Computed values

r2SCAN+rVV10 shifted to the HSE06 gap gives C8H10N2O3 in Cc, #9 a refractive index along the b axis at 589 nm of 1.65, a refractive index at 3° from [001] at a wavelength of 589 nm of 1.68 and a refractive index at 589 nm nearly normal to the bc plane of 2.17.

r2SCAN+rVV10 shifted to the HSE06 gap predicts that ordered Cs0.5K0.5InCl2 in P2/m, #10 has a long-wavelength refractive index of 1.86, an optical permittivity ε_opt of 3.45, a 589 nm refractive index of 1.92, an optical anisotropy Δn in the long-wavelength limit of 0.005, an optical birefringence at 589 nm of 0.004 and an Abbe coefficient of 18.

As measured, CaAl2O4 (P21/c) has a refractive index of 1.643 (at 589 nm) and a refractive index of 1.643 (at 589 nm, single value). r2SCAN shifted to the HSE06 gap gives calcium ferrite-type CaAl2O4 in Pnma a n (E ∥ a, λ = 589 nm) of 1.79, a refractive index along the b axis at 589 nm of 1.78 and a c-axis refractive index at 589 nm of 1.78.

r²SCAN predicts that Rb2Zn(CO3)2 in C2/m has an effective hole mass parallel to b of 0.79 m0 and an a-axis hole effective mass of 8.7 m0.

r²SCAN predicts that Hf2TiPd4As4 in Pm, #6 has an elastic stiffness C46 of -0.9 GPa.

r2SCAN+rVV10 predicts that BaGa2PaBr8 in P2/m, #10 has a net spin moment of 0.1 μB/atom.

r²SCAN predicts that Ba2Pd6SbTe in C2/m, #12 has an average volume of barium atoms by Bader partitioning of 27.4 Å^3, an average volume of palladium atoms by Bader partitioning of 22.2 Å^3, an average volume of antimony atoms by Bader partitioning of 24.9 Å^3 and an average volume of tellurium atoms by Bader partitioning of 27.5 Å^3.

r²SCAN gives Mg5In6Sn in Immm, #71 an occupation n_5s per In atom of 1.4, a centre of gravity of the occupied In 5s states with respect to the Fermi energy of -5.26 eV, an occupation n_5p per In atom of 2.5, a centre of gravity of the occupied In 5p states with respect to the Fermi energy of -3.17 eV, an occupation n_5s per Sn atom of 1.6 and a centre of gravity of the occupied Sn 5s states with respect to the Fermi energy of -6.67 eV.

r²SCAN gives Zr2BS in R-3m, #166 an ε1 at 633 nm of 8.9 and a dielectric loss factor ε″ at 633 nm wavelength of 12.

r²SCAN gives CaP3O9 in C2221, #20 an energy separation to the next valence band of the same spin of 0.00 eV and an energy separation between the spin-up and spin-down valence-band maxima of 0.05 eV.

r2SCAN+rVV10 gives C18H26CuN4O4 in P-1 an elastic stiffness C11 of 28.1 GPa, an elastic stiffness C12 of 15.7 GPa, an elastic stiffness C13 of 8.2 GPa, an elastic stiffness C22 of 24.8 GPa, an elastic stiffness C23 of 6.3 GPa and an elastic stiffness C33 of 19.3 GPa.

r2SCAN shifted to the HSE06 gap gives BaLaMnH6 in F-43m, #216 a direct contribution to the absorption coefficient at 589 nm of 4.1 per μm and a limiting efficiency of a 0.5-micrometre-thick solar cell based on the direct absorption spectrum of 16.9 %.

r²SCAN predicts that BaPt6B3 in P1, #1 has an ωp of 3.11 eV, a root mean square (RMS) electron velocity on the Fermi surface of 4.73 ×10⁵ m/s, a product of resistivity and mean free path of 25.9 ×10⁻¹⁶ Ω m², an ωp,min of 2.38 eV, an ωp,max of 3.95 eV and a product of resistivity and electron mean free path along the most favourable axis of 16.5 ×10⁻¹⁶ Ω m².

r2SCAN+rVV10 gives Sr2ScGaSe5 in Cmc21, #36 an electric field gradient Vzz at Sc of 0.82 ×10²¹ V/m², a ηQ(Sc) of 0.51, a Sc quadrupolar coupling magnitude of 4.34 MHz, a highest NQR transition frequency for Sc of 0.905 MHz, an electric field gradient Vzz at Ga of -4.52 ×10²¹ V/m² and a ηQ(Ga) of 0.74.

r²SCAN gives Sr2CuAu4Ga3 in P-4m2 a calculated Eg (with SOC) of 0.00 eV.

r2SCAN+rVV10 predicts that Cs2CeSnSe4 in P2/m, #10 has a first-neighbor distance r(Ce–Se) of 2.84 Å, a first-neighbor distance r(Sn–Se) of 2.99 Å and a first-neighbor distance r(Cs–Se) of 3.54 Å.

r2SCAN+U+rVV10 gives Cu3(TeO3)2Br2 in C2/m, #12 an E above hull of 12 meV atom⁻¹, a density of 5.17 g/cm³ and a formation energy with SOC of -0.889 eV/atom.

r²SCAN gives La3Zn22 in I41/amd, #141 a minimum Zn–Zn interatomic distance of 2.55 Å and a first-neighbor distance r(La–Zn) of 3.12 Å.

r2SCAN+U+rVV10 gives NaHgMnCl5 in C2/c, #15 a conduction-band effective mass at 5° from [10−1] of 0.52 m0, an electron effective mass along the b axis of 0.71 m0 and a conduction-band effective mass at 9° from [101] of 0.74 m0.

r2SCAN+rVV10 gives AgHgCl4 in P21/c, #14 an E above hull of 25 meV atom⁻¹, a cohesive energy of the solid of 2.21 eV/atom, a density of 4.91 g/cm³ and a formation energy with SOC of -0.682 eV/atom.

r²SCAN gives Nb2FeB2 in P4/mbm, #127 a net spin moment of 0.0 μB/atom.

r2SCAN+rVV10 shifted to the HSE06 gap gives Fr2LiBr3 in Cmcm a long-wavelength refractive index of 1.73, an optical permittivity ε_opt of 3.00, a 589 nm refractive index of 1.76, an optical anisotropy Δn in the long-wavelength limit of 0.009, an optical birefringence at 589 nm of 0.010 and an Abbe coefficient of 38.

r²SCAN predicts that Zr2CSe MAX phase in P63/mmc, #194 has a first-neighbor distance r(Zr–C) of 2.34 Å and a first-neighbor distance r(Zr–Se) of 2.79 Å.

HSE predicts that Eu3Si2S8 in R-3c, #167 has a calculated bandgap Eg for a single spin orientation of 4.24 eV.